{"formula": "the aqueous cleavage of the Si-N bond of Si(OPO(OH)2)(OH)2-NHSiH3 (a cluster model of nitride in phosphoric acid) by two HF", "case": "3 further explicit waters, etchant at 1 mol/L, its parts already together, associative path", "xc": "LC-ωPBE-D3(BJ)/SMD//B3LYP-D4", "remark": "this method missed its lab check", "ΔG of the reactant complex vs. separated reactants (25 °C) [kJ mol⁻¹]": -8.7, "activation free energy from the separated reactants to the first transition state (Si–F bond formation) at 25 °C [kJ mol⁻¹]": 27.7, "G(first intermediate, adduct) − G(separated reactants) at 25 °C [kJ mol⁻¹]": -2.5, "ΔG(separated reactants → TS2) at 25 °C (H transfer) [kJ mol⁻¹]": 1.1, "Gibbs free energy change from the separated reactants to the second intermediate, an adduct, at 25 °C [kJ mol⁻¹]": -44.0, "Gibbs free energy of TS3 (Si-N bond cleavage) relative to the separated reactants at 25 °C [kJ mol⁻¹]": -18.8}
{"formula": "oxidation of the Ge-Ge bond in the Ge(GeH₃)₂(OH)-GeH₃ cluster (a model for germanium) by H₂O₂ in the presence of HF in aqueous medium", "case": "3 further explicit waters, etchant at 1 mol/L, its parts already together, multistep oxidation", "xc": "ωB97M-V/SMD//B3LYP-D4", "remark": "this method missed its lab check", "ΔG of the reactant complex vs. separated reactants (25 °C) [kJ mol⁻¹]": 13.6, "ΔG_IM relative to the sum of the isolated reactants (adduct intermediate, T = 25 °C) [kJ mol⁻¹]": 21.3, "free energy of the second transition state (Ge–O bond forming, Ge–Ge and O–O bonds breaking, hydrogen transfer) with respect to the isolated reactants at 25 °C [kJ mol⁻¹]": 137.1, "Gibbs energy ΔG of the post-reactive complex relative to the reactants at infinite separation (25 °C) [kJ mol⁻¹]": -360.6}
{"formula": "Si–H bond scission by F⁻(aq) in the silicon model cluster SiH(SiH₃)₂–H", "case": "6 further explicit waters, etchant at 1 mol/L, associative path", "xc": "ωB97M-V/C-PCM//B3LYP-D4", "remark": "this method missed its lab check", "ΔG of the reactant complex vs. separated reactants (25 °C) [kJ mol⁻¹]": 35.3, "activation free energy from the separated reactants to the first transition state (Si–F bond formation) at 25 °C [kJ mol⁻¹]": 57.8, "ΔG_IM relative to the sum of the isolated reactants (adduct intermediate, T = 25 °C) [kJ mol⁻¹]": 55.2, "ΔG(TS2, Si–H cleavage + H transfer) vs. separated reactants at 25 °C [kJ mol⁻¹]": 108.5, "Gibbs energy ΔG of the post-reactive complex relative to the reactants at infinite separation (25 °C) [kJ mol⁻¹]": -12.7}
{"formula": "H₃PO₄-induced splitting of Ge(OH)₃-OGe(OH)₃ (GeO₂ model cluster) at its Ge–O bond under aqueous conditions", "case": "no further explicit waters, etchant at 1 mol/L, associative path", "xc": "LC-ωPBE-D3(BJ)/SMD//B3LYP-D4", "remark": "this method missed its lab check", "ΔG of the reactant complex vs. separated reactants (25 °C) [kJ mol⁻¹]": -10.6, "activation free energy ΔG‡ from the isolated reactants to TS1 at 25 °C (H transfer with formation of the Ge-O bond) [kJ mol⁻¹]": 25.6, "ΔG_IM relative to the sum of the isolated reactants (adduct intermediate, T = 25 °C) [kJ mol⁻¹]": 22.2, "Gibbs free energy of TS2 (Ge–O bond cleavage) relative to the separated reactants at 25 °C [kJ mol⁻¹]": 23.1, "Gibbs energy ΔG of the post-reactive complex relative to the reactants at infinite separation (25 °C) [kJ mol⁻¹]": 0.7}
{"formula": "the aqueous cleavage of the Si-P bond of SiH2(OH)-PH2 (a cluster model of phosphorus-doped silicon) by HF2⁻ with NH4⁺", "case": "3 further explicit waters, etchant at 1 mol/L, its parts already together, associative path", "xc": "PBE0-D3(BJ)/SMD//B3LYP-D4", "remark": "this method missed its lab check", "ΔG of the reactant complex vs. separated reactants (25 °C) [kJ mol⁻¹]": 16.6, "free energy of TS1 with respect to the isolated reactants at 25 °C (Si–F formation with 2 H transfers) [kJ mol⁻¹]": 53.6, "ΔG_IM relative to the sum of the isolated reactants (adduct intermediate, T = 25 °C) [kJ mol⁻¹]": 37.6, "ΔG‡ of TS2 (Si–P scission with 2 H transfers, 25 °C) measured from the separated reactants [kJ mol⁻¹]": 47.7, "Gibbs energy ΔG of the post-reactive complex relative to the reactants at infinite separation (25 °C) [kJ mol⁻¹]": -58.7}
{"formula": "cleavage of the Si–N bond in the silicon nitride model cluster Si(NH₂)F₂-NHSiH₃ by aqueous OH⁻ in the presence of N(CH₃)₄⁺", "case": "3 further explicit waters, etchant at 1 mol/L, its parts already together, associative path", "xc": "r²SCAN-D4/SMD//B3LYP-D4", "remark": "this method missed its lab check", "ΔG of the reactant complex vs. separated reactants (25 °C) [kJ mol⁻¹]": 23.7, "G(first intermediate, adduct) − G(separated reactants) at 25 °C [kJ mol⁻¹]": -47.6, "ΔG(separated reactants → TS2) at 25 °C (H transfer) [kJ mol⁻¹]": 1.5, "Gibbs free energy change from the separated reactants to the second intermediate, an adduct, at 25 °C [kJ mol⁻¹]": 0.1, "Gibbs energy ΔG of the post-reactive complex relative to the reactants at infinite separation (25 °C) [kJ mol⁻¹]": -71.3}
{"formula": "the aqueous cleavage of the Si-Si bond of SiH(OSiH3)2-SiH3 (a cluster model of silicon's native oxide) by OH⁻ with N(CH3)4⁺", "case": "3 further explicit waters, etchant at 1 mol/L, its parts already together, associative path", "xc": "r²SCAN-D4/SMD//B3LYP-D4", "remark": "this method missed its lab check", "ΔG of the reactant complex vs. separated reactants (25 °C) [kJ mol⁻¹]": 27.8, "activation free energy ΔG‡ from the isolated reactants to TS1 at 25 °C (H transfer with formation of the Si-O bond) [kJ mol⁻¹]": 27.1, "G(first intermediate, adduct) − G(separated reactants) at 25 °C [kJ mol⁻¹]": -4.9, "G_rel of the second TS (Si–Si bond rupture, 25 °C, zero at the isolated reactants) [kJ mol⁻¹]": 6.9, "ΔG of the second intermediate vs. separated reactants (bond broken, new group bound to the center, 25 °C) [kJ mol⁻¹]": -19.5, "Gibbs energy ΔG of transition state 3 (hydrogen transfer step) with respect to infinitely separated reactants at 25 °C [kJ mol⁻¹]": -29.5}
{"formula": "aqueous oxidation of the Si-Sb bond of SiH2(OH)-SbH2 (a cluster model of antimony-doped silicon) by H2O2 with HCl", "case": "3 further explicit waters, etchant at 1 mol/L, its parts already together, multistep oxidation", "xc": "ωB97M-V/C-PCM//B3LYP-D4", "remark": "this method missed its lab check", "ΔG of the reactant complex vs. separated reactants (25 °C) [kJ mol⁻¹]": 22.6, "activation free energy ΔG‡ from the isolated reactants to TS1 at 25 °C (H transfer with formation of the Si-O bond) [kJ mol⁻¹]": 68.9, "ΔG_IM relative to the sum of the isolated reactants (adduct intermediate, T = 25 °C) [kJ mol⁻¹]": 51.6, "Gibbs energy ΔG of the post-reactive complex relative to the reactants at infinite separation (25 °C) [kJ mol⁻¹]": -454.0}
{"formula": "oxidation of the Ge–Si bond in SiGe (modeled by the cluster GeH(SiH₃)₂-SiH₃) by H₂O₂ combined with NH₃ in aqueous solution", "case": "3 further explicit waters, etchant at 1 mol/L, its parts already together, multistep oxidation", "xc": "LC-ωPBE-D3(BJ)/SMD//B3LYP-D4", "remark": "this method missed its lab check", "ΔG of the reactant complex vs. separated reactants (25 °C) [kJ mol⁻¹]": 31.9, "activation free energy from the separated reactants to the first transition state (Si–O bond formation) at 25 °C [kJ mol⁻¹]": 60.7, "ΔG of the pre-cleavage intermediate measured from the separated reactants at 25 °C [kJ mol⁻¹]": 53.8, "Gibbs energy of the second transition state relative to the separated reactants (Ge-O forms, Ge-Si breaks, O-O breaks and 2 H transfers, 25 °C) [kJ/mol]": 105.4, "Gibbs energy ΔG of the post-reactive complex relative to the reactants at infinite separation (25 °C) [kJ mol⁻¹]": -376.8}
{"formula": "aqueous Si(OH)₂F-OSi(OH)₃ + F⁻ reaction (Si–O cleavage, SiO₂ cluster model)", "case": "1 further explicit water, etchant at 1 mol/L, associative path", "xc": "LC-ωPBE-D3(BJ)/SMD//B3LYP-D4", "remark": "this method missed its lab check; with so few waters the separated reactants lie too high, so the etchant seems too reactive", "ΔG of the reactant complex vs. separated reactants (25 °C) [kJ mol⁻¹]": -35.2, "activation free energy from the separated reactants to the first transition state (Si–F bond formation) at 25 °C [kJ mol⁻¹]": -14.9, "ΔG_IM relative to the sum of the isolated reactants (adduct intermediate, T = 25 °C) [kJ mol⁻¹]": -39.1, "Gibbs free energy of TS2 (Si–O bond cleavage) relative to the separated reactants at 25 °C [kJ mol⁻¹]": 30.7, "Gibbs energy ΔG of the post-reactive complex relative to the reactants at infinite separation (25 °C) [kJ mol⁻¹]": -32.5}
{"formula": "HF-induced splitting of Ge(SiH₃)(OH)₂-SiH₃ (SiGe model cluster) at its Ge–Si bond under aqueous conditions", "case": "6 further explicit waters, etchant at 1 mol/L, associative path", "xc": "ωB97M-V/C-PCM//B3LYP-D4", "remark": "this method missed its lab check", "ΔG of the reactant complex vs. separated reactants (25 °C) [kJ mol⁻¹]": 13.3, "activation free energy from the separated reactants to the first transition state (Ge–F bond formation) at 25 °C [kJ mol⁻¹]": 54.5, "G(first intermediate, adduct) − G(separated reactants) at 25 °C [kJ mol⁻¹]": 45.7, "Gibbs free energy of TS2 (Ge–Si bond cleavage) relative to the separated reactants at 25 °C [kJ mol⁻¹]": 147.7, "ΔG of the second intermediate vs. separated reactants (bond broken, new group bound to the center, 25 °C) [kJ mol⁻¹]": 145.1, "TS3 Gibbs energy vs. free reactants (2 H transfers, 25 °C) [kJ mol⁻¹]": 148.9}
{"formula": "aqueous cleavage of the Si-P bond of SiH2(OH)-PH2 (a cluster model of phosphorus-doped silicon) by water (helped by NH3)", "case": "3 further explicit waters, etchant at 1 mol/L, associative path", "xc": "PBE0-D3(BJ)/SMD//B3LYP-D4", "remark": "this method missed its lab check", "ΔG of the reactant complex vs. separated reactants (25 °C) [kJ mol⁻¹]": 9.3, "activation free energy ΔG‡ from the isolated reactants to TS1 at 25 °C (H transfer with formation of the Si-O bond) [kJ mol⁻¹]": 44.0, "G(first intermediate, adduct) − G(separated reactants) at 25 °C [kJ mol⁻¹]": 34.3, "Gibbs free energy of TS2 (Si–P bond cleavage) relative to the separated reactants at 25 °C [kJ mol⁻¹]": 41.7, "ΔG of the second intermediate vs. separated reactants (bond broken, new group bound to the center, 25 °C) [kJ mol⁻¹]": 9.2, "Gibbs energy ΔG of transition state 3 (hydrogen transfer step) with respect to infinitely separated reactants at 25 °C [kJ mol⁻¹]": 14.1}
{"formula": "Si–Ge scission in SiGe by F⁻(aq) with NH₄⁺(aq) (cluster model: Si(GeH₃)₃-GeH₃)", "case": "3 further explicit waters, etchant at 1 mol/L, its parts already together, associative path", "xc": "ωB97M-V/SMD//B3LYP-D4", "remark": "this method missed its lab check", "ΔG of the reactant complex vs. separated reactants (25 °C) [kJ mol⁻¹]": 26.9, "activation free energy from the separated reactants to the first transition state (Si–F bond formation) at 25 °C [kJ mol⁻¹]": 74.7, "G(first intermediate, adduct) − G(separated reactants) at 25 °C [kJ mol⁻¹]": 63.3, "Gibbs free energy of TS2 (Si–Ge bond cleavage) relative to the separated reactants at 25 °C [kJ mol⁻¹]": 90.4, "ΔG of the second intermediate vs. separated reactants (bond broken, new group bound to the center, 25 °C) [kJ mol⁻¹]": 85.4, "TS3 Gibbs energy vs. free reactants (2 H transfers, 25 °C) [kJ mol⁻¹]": 120.5}
{"formula": "rupture of the silicon–oxygen bond of the low-k organosilicate model compound Si(CH₃)(OH)₂-OSiH₃ by HF in an aqueous medium", "case": "no further explicit waters, etchant at 1 mol/L, associative path", "xc": "ωB97M-V/SMD//B3LYP-D4", "remark": "this method missed its lab check", "ΔG of the reactant complex vs. separated reactants (25 °C) [kJ mol⁻¹]": 4.5, "activation free energy ΔG‡ from the isolated reactants to TS1 at 25 °C (H transfer with formation of the Si-F bond) [kJ mol⁻¹]": 96.6, "ΔG_IM relative to the sum of the isolated reactants (adduct intermediate, T = 25 °C) [kJ mol⁻¹]": 52.4, "Gibbs free energy of TS2 (Si–O bond cleavage with H transfer) relative to the separated reactants at 25 °C [kJ mol⁻¹]": 94.7, "Gibbs energy ΔG of the post-reactive complex relative to the reactants at infinite separation (25 °C) [kJ mol⁻¹]": -10.5}
{"formula": "aqueous oxidation of the Si-Si bond of Si(OH)3-SiH2CH3 (a cluster model of carbon-doped silicon) by peracetic acid", "case": "3 further explicit waters, etchant at 1 mol/L, multistep oxidation", "xc": "LC-ωPBE-D3(BJ)/SMD//B3LYP-D4", "remark": "this method missed its lab check", "ΔG of the reactant complex vs. separated reactants (25 °C) [kJ mol⁻¹]": 25.0, "activation free energy ΔG‡ from the isolated reactants to TS1 at 25 °C (H transfer with formation of the Si-O bond) [kJ mol⁻¹]": 74.0, "G(first intermediate, adduct) − G(separated reactants) at 25 °C [kJ mol⁻¹]": 69.6, "Gibbs free energy change from the separated reactants to the second intermediate, an adduct, at 25 °C [kJ mol⁻¹]": 50.7, "TS3 ΔG relative to infinitely separated reactants, Si-O bond formation, Si-Si bond cleavage, O-O bond cleavage and H transfer, 25 °C [kJ mol⁻¹]": 90.9, "Gibbs energy ΔG of the post-reactive complex relative to the reactants at infinite separation (25 °C) [kJ mol⁻¹]": -540.5}
{"formula": "the aqueous cleavage of the Ge-Si bond of Ge(SiH3)2(OH)-SiH3 (a cluster model of SiGe) by HF2⁻ with NH4⁺", "case": "3 further explicit waters, etchant at 1 mol/L, its parts already together, direct path with no adduct", "xc": "PBE0-D3(BJ)/SMD//B3LYP-D4", "remark": "this method missed its lab check", "ΔG of the reactant complex vs. separated reactants (25 °C) [kJ mol⁻¹]": 15.1, "G(intermediate) − G(separated reactants) at 25 °C (bond broken, new group on the center) [kJ mol⁻¹]": 152.9, "Gibbs energy ΔG of the post-reactive complex relative to the reactants at infinite separation (25 °C) [kJ mol⁻¹]": 19.0}
{"formula": "TiF₃-NHTi(OH)₃ + H₃O⁺ acid hydrolysis reaction (aq, Ti–N cleavage, cluster model of oxidized Ti nitride surface)", "case": "3 further explicit waters, etchant at 1 mol/L, hydrolysis", "xc": "r²SCAN-D4/SMD//B3LYP-D4", "remark": "this method missed its lab check; includes the metal's uptake of water; the metal may hold too few waters; forms with a further bridge, which can be much lower, were left out", "ΔG of the reactant complex vs. separated reactants (25 °C) [kJ mol⁻¹]": -77.6, "Gibbs free energy of the TS relative to separated reactants, Ti-N cleavage with H transfer, at 25 °C [kJ mol⁻¹]": -46.6, "Gibbs energy ΔG of the post-reactive complex relative to the reactants at infinite separation (25 °C) [kJ mol⁻¹]": -143.7}
{"formula": "Ge-Ge bond-breaking step in germanium etching by aqueous F⁻ (cluster model Ge(OH)F₂-GeH₃)", "case": "3 further explicit waters, etchant at 1 mol/L, associative path", "xc": "r²SCAN-D4/SMD//B3LYP-D4", "remark": "this method missed its lab check", "ΔG of the reactant complex vs. separated reactants (25 °C) [kJ mol⁻¹]": 21.3, "Gibbs energy of the first transition state relative to the separated reactants (Ge-F forms and Ge-O forms, 25 °C) [kJ/mol]": 81.6, "G(first intermediate, adduct) − G(separated reactants) at 25 °C [kJ mol⁻¹]": 25.5, "G_rel of the second TS (Ge–Ge bond rupture, 25 °C, zero at the isolated reactants) [kJ mol⁻¹]": 125.0, "ΔG of the second intermediate vs. separated reactants (bond broken, new group bound to the center, 25 °C) [kJ mol⁻¹]": 104.5, "TS3 Gibbs energy vs. free reactants (2 H transfers, 25 °C) [kJ mol⁻¹]": 101.4}
{"formula": "Si(OH)₂F-GeH₃ + HO₂⁻ reaction in aqueous solution (Si–Ge bond oxidation, SiGe cluster model)", "case": "3 further explicit waters, etchant at 1 mol/L, multistep oxidation", "xc": "PBE0-D3(BJ)/SMD//B3LYP-D4", "remark": "this method missed its lab check", "ΔG of the reactant complex vs. separated reactants (25 °C) [kJ mol⁻¹]": -25.4, "ΔG_IM relative to the sum of the isolated reactants (adduct intermediate, T = 25 °C) [kJ mol⁻¹]": -22.0, "Gibbs free energy change from the free reactants to the second transition state (Ge–O bond forms as the Si–Ge and O–O bonds break) at 25 °C [kJ mol⁻¹]": -2.6, "Gibbs energy ΔG of the post-reactive complex relative to the reactants at infinite separation (25 °C) [kJ mol⁻¹]": -467.3}
{"formula": "the aqueous cleavage of the Ta-O bond of TaO(OH)2-OTaO(OH)2 (a cluster model of Ta2O5) by HF2⁻ with NH4⁺", "case": "3 further explicit waters, etchant at 1 mol/L, its parts already together, a path on which the metal first binds the new group", "xc": "ωB97M-V/SMD//B3LYP-D4", "remark": "this method missed its lab check; includes the metal's uptake of water; the metal may hold too few waters; forms with a further bridge, which can be much lower, were left out", "ΔG of the reactant complex vs. separated reactants (25 °C) [kJ mol⁻¹]": -68.7, "Gibbs free energy of the first intermediate (bond intact, new non-water ligand on the metal) relative to the separated reactants at 25 °C [kJ mol⁻¹]": -133.7, "TS3 Gibbs energy vs. free reactants (2 H transfers, 25 °C) [kJ mol⁻¹]": -108.0, "Gibbs free energy of the third intermediate (bond intact, new non-water ligand on the metal) relative to the separated reactants at 25 °C [kJ mol⁻¹]": -146.2, "Gibbs energy ΔG of the post-reactive complex relative to the reactants at infinite separation (25 °C) [kJ mol⁻¹]": -132.1}
{"formula": "hydrolytic cleavage of the silicon–oxygen bond of the SiO₂ model compound SiF₃-OSi(OH)₃ by H2O in an aqueous medium", "case": "no further explicit waters, etchant at 1 mol/L, associative path", "xc": "ωB97M-V/C-PCM//B3LYP-D4", "remark": "this method missed its lab check", "ΔG of the reactant complex vs. separated reactants (25 °C) [kJ mol⁻¹]": 3.6, "activation free energy from the separated reactants to the first transition state (Si–O bond formation) at 25 °C [kJ mol⁻¹]": 20.7, "G(first intermediate, adduct) − G(separated reactants) at 25 °C [kJ mol⁻¹]": 18.8, "ΔG(separated reactants → TS2) at 25 °C (H transfer) [kJ mol⁻¹]": 116.7, "Gibbs free energy change from the separated reactants to the second intermediate, an adduct, at 25 °C [kJ mol⁻¹]": 38.8, "Gibbs free energy of TS3 (Si-O bond cleavage) relative to the separated reactants at 25 °C [kJ mol⁻¹]": 39.6}
{"formula": "the aqueous cleavage of the Si-N bond of Si(OH)3-NHSi(NH2)3 (a cluster model of silicon nitride) by H3PO4", "case": "3 further explicit waters, etchant at 1 mol/L, associative path", "xc": "ωB97M-V/C-PCM//B3LYP-D4", "remark": "this method missed its lab check", "ΔG of the reactant complex vs. separated reactants (25 °C) [kJ mol⁻¹]": -19.3, "activation free energy from the separated reactants to the first transition state (Si–O bond formation) at 25 °C [kJ mol⁻¹]": 32.0, "ΔG_IM relative to the sum of the isolated reactants (adduct intermediate, T = 25 °C) [kJ mol⁻¹]": -2.8, "Gibbs energy ΔG of the post-reactive complex relative to the reactants at infinite separation (25 °C) [kJ mol⁻¹]": -54.1}
{"formula": "aqueous-phase indium–phosphorus bond oxidation of In(OH)₂(H₂O)-PH₂ (a model cluster for InP) with H₂O₂ as the oxidizing agent and H₃O⁺ present", "case": "3 further explicit waters, etchant at 1 mol/L, its parts already together, multistep oxidation", "xc": "r²SCAN-D4/SMD//B3LYP-D4", "remark": "this method missed its lab check; includes the metal's uptake of water; the metal may hold too few waters", "ΔG of the reactant complex vs. separated reactants (25 °C) [kJ mol⁻¹]": -68.6, "free energy of transition state TS1 above the separated reactants, P-O formation, O-O breaking and transfer of 2 H, 25 °C [kJ mol⁻¹]": -8.2, "Gibbs energy of the third transition state relative to the separated reactants (In-O forms and In-P breaks, 25 °C) [kJ/mol]": -338.6}
{"formula": "breaking of the Si–O bond by an aqueous HF₂⁻ ion in a Si(OH)₃-OSi(NH₂)₃ cluster representing silicon oxynitride", "case": "3 further explicit waters, etchant at 1 mol/L, associative path", "xc": "r²SCAN-D4/SMD//B3LYP-D4", "remark": "this method missed its lab check", "ΔG of the reactant complex vs. separated reactants (25 °C) [kJ mol⁻¹]": -22.9, "activation free energy from the separated reactants to the first transition state (Si–F bond formation) at 25 °C [kJ mol⁻¹]": 23.9, "ΔG_IM relative to the sum of the isolated reactants (adduct intermediate, T = 25 °C) [kJ mol⁻¹]": 5.9, "Gibbs free energy of TS2 (Si–O bond cleavage) relative to the separated reactants at 25 °C [kJ mol⁻¹]": 21.1, "Gibbs energy ΔG of the post-reactive complex relative to the reactants at infinite separation (25 °C) [kJ mol⁻¹]": -8.0}
{"formula": "aqueous-phase Ge–O bond scission in the cluster model Ge(GeH₃)₂(OH)–OGeH₃ of native GeOx, etchant H₃PO₄", "case": "3 further explicit waters, etchant at 1 mol/L, associative path", "xc": "ωB97M-V/C-PCM//B3LYP-D4", "remark": "this method missed its lab check", "ΔG of the reactant complex vs. separated reactants (25 °C) [kJ mol⁻¹]": 17.0, "activation free energy ΔG‡ from the isolated reactants to TS1 at 25 °C (H transfer with formation of the Ge-O bond) [kJ mol⁻¹]": 68.6, "G(first intermediate, adduct) − G(separated reactants) at 25 °C [kJ mol⁻¹]": 25.4, "ΔG(separated reactants → TS2) at 25 °C (H transfer) [kJ mol⁻¹]": 34.6, "Gibbs free energy change from the separated reactants to the second intermediate, an adduct, at 25 °C [kJ mol⁻¹]": 43.6, "G(TS3) − G(separated reactants) at 25 °C for Ge–O bond breaking with 2 H transfers [kJ mol⁻¹]": 45.4}
{"formula": "the aqueous cleavage of the W-O bond of WO2(OH)-OWO2OH (a cluster model of WO3) by HBr", "case": "3 further explicit waters, etchant at 1 mol/L, its parts already together, a path on which the metal first binds the new group", "xc": "ωB97M-V/SMD//B3LYP-D4", "remark": "this method missed its lab check; includes the metal's uptake of water; the metal may hold too few waters; forms with a further bridge, which can be much lower, were left out", "ΔG of the reactant complex vs. separated reactants (25 °C) [kJ mol⁻¹]": -20.9, "activation free energy from the separated reactants to the first transition state (W–Br bond formation) at 25 °C [kJ mol⁻¹]": -14.3, "Gibbs free energy of the first intermediate (bond intact, new non-water ligand on the metal) relative to the separated reactants at 25 °C [kJ mol⁻¹]": -40.2, "relative Gibbs energy of TS2 (2 H transfers, 25 °C, separated reactants = 0) [kJ mol⁻¹]": 18.6, "ΔG(separated reactants → Int2) at 25 °C, with the bond still intact and a new ligand other than water on the metal [kJ mol⁻¹]": -20.1, "Gibbs free energy of TS3 (W-O bond cleavage) relative to the separated reactants at 25 °C [kJ mol⁻¹]": 13.5}
{"formula": "the aqueous cleavage of the Ti-N bond of TiF3-NHTi(OH)3 (a cluster model of the oxidised surface of a nitride of Ti) by HF with H3O⁺", "case": "3 further explicit waters, etchant at 1 mol/L, its parts already together, a path on which the metal first binds the new group", "xc": "ωB97M-V/C-PCM//B3LYP-D4", "remark": "this method missed its lab check; includes the metal's uptake of water; the metal may hold too few waters; forms with a further bridge, which can be much lower, were left out", "ΔG of the reactant complex vs. separated reactants (25 °C) [kJ mol⁻¹]": -99.3, "activation free energy from the separated reactants to the first transition state (Ti–F bond formation) at 25 °C [kJ mol⁻¹]": -78.1, "Gibbs free energy of the first intermediate (bond intact, new non-water ligand on the metal) relative to the separated reactants at 25 °C [kJ mol⁻¹]": -85.6, "ΔG(separated reactants → Int2) at 25 °C, with the bond still intact and a new ligand other than water on the metal [kJ mol⁻¹]": -140.6, "Gibbs free energy of TS3 (Ti-N bond cleavage and H transfer) relative to the separated reactants at 25 °C [kJ mol⁻¹]": -105.9, "Gibbs energy ΔG of the post-reactive complex relative to the reactants at infinite separation (25 °C) [kJ mol⁻¹]": -231.7}
{"formula": "the aqueous oxidation of the Si-H bond of Si(SiH3)3-H (a cluster model of silicon) by HO2⁻", "case": "6 further explicit waters, etchant at 1 mol/L, one-step oxidation", "xc": "r²SCAN-D4/SMD//B3LYP-D4", "remark": "this method missed its lab check", "ΔG of the reactant complex vs. separated reactants (25 °C) [kJ mol⁻¹]": 21.0, "Gibbs energy at 25 °C of the activated complex (forming Si···O and H···O, breaking Si···H and O···O) minus that of the isolated reactants [kJ mol⁻¹]": 54.6, "Gibbs energy ΔG of the post-reactive complex relative to the reactants at infinite separation (25 °C) [kJ mol⁻¹]": -399.2}
{"formula": "the aqueous cleavage of the Ge-H bond of Ge(GeH3)(SiH3)2-H (a cluster model of SiGe) by HF2⁻", "case": "3 further explicit waters, etchant at 1 mol/L, direct path with no adduct", "xc": "PBE0-D3(BJ)/SMD//B3LYP-D4", "remark": "this method missed its lab check", "ΔG of the reactant complex vs. separated reactants (25 °C) [kJ mol⁻¹]": 30.7, "G(TS) − ΣG(isolated reactants) at 25 °C for Ge–F formation and Ge–H scission with H transfer [kJ mol⁻¹]": 139.0, "Gibbs energy ΔG of the post-reactive complex relative to the reactants at infinite separation (25 °C) [kJ mol⁻¹]": 47.3}
{"formula": "the aqueous cleavage of the Si-O bond of Si(OH)3-OB(OH)2 (a cluster model of borosilicate glass) by HO2⁻ (keeping its O-O bond)", "case": "3 further explicit waters, etchant at 1 mol/L, associative path", "xc": "PBE0-D3(BJ)/SMD//B3LYP-D4", "remark": "this method missed its lab check", "ΔG of the reactant complex vs. separated reactants (25 °C) [kJ mol⁻¹]": -25.5, "activation free energy from the separated reactants to the first transition state (Si–O bond formation) at 25 °C [kJ mol⁻¹]": 14.3, "ΔG_IM relative to the sum of the isolated reactants (adduct intermediate, T = 25 °C) [kJ mol⁻¹]": -0.9, "Gibbs free energy of TS2 (Si–O bond cleavage with H transfer) relative to the separated reactants at 25 °C [kJ mol⁻¹]": 34.5, "Gibbs energy ΔG of the post-reactive complex relative to the reactants at infinite separation (25 °C) [kJ mol⁻¹]": -2.8}
{"formula": "acid-mediated hydrolysis of the silicon–bromine bond by aqueous H₃O⁺ on a halogen-etched silicon surface modeled as a Si(SiH₃)₃–Br cluster", "case": "4 further explicit waters, etchant at 1 mol/L, associative path", "xc": "ωB97M-V/C-PCM//B3LYP-D4", "remark": "this method missed its lab check; probably too high, as the hydronium must stay beside the bond", "ΔG of the reactant complex vs. separated reactants (25 °C) [kJ mol⁻¹]": 39.7, "ΔG_IM relative to the sum of the isolated reactants (adduct intermediate, T = 25 °C) [kJ mol⁻¹]": 48.3, "Gibbs energy ΔG of the post-reactive complex relative to the reactants at infinite separation (25 °C) [kJ mol⁻¹]": 64.0}
{"formula": "the aqueous cleavage of the Si-N bond of SiH(OH)2-NHSiH3 (a cluster model of silicon nitride) by HO2⁻ (keeping its O-O bond)", "case": "3 further explicit waters, etchant at 1 mol/L, associative path", "xc": "DLPNO-CCSD(T)/CBS//B3LYP-D4 plus ωB97M-V/SMD solvation", "remark": "this method missed its lab check", "ΔG of the reactant complex vs. separated reactants (25 °C) [kJ mol⁻¹]": -9.7, "activation free energy from the separated reactants to the first transition state (Si–O bond formation) at 25 °C [kJ mol⁻¹]": 20.0, "G(first intermediate, adduct) − G(separated reactants) at 25 °C [kJ mol⁻¹]": 7.4, "ΔG(separated reactants → TS2) at 25 °C (H transfer) [kJ mol⁻¹]": 25.5, "Gibbs free energy change from the separated reactants to the second intermediate, an adduct, at 25 °C [kJ mol⁻¹]": 16.2, "Gibbs free energy of TS3 (Si-N bond cleavage) relative to the separated reactants at 25 °C [kJ mol⁻¹]": 17.2}